Simulation summary

| Compound | Case | Method | Calculated min. direct gap [eV] | observed |
|---|---|---|---|---|
| 8H-silicon carbide | initially P63mc, polymorph 1 | HSE06@PBE | 3.905 | SiC (cubic, F-43m): smallest direct gap 6.0 eV (300 K) |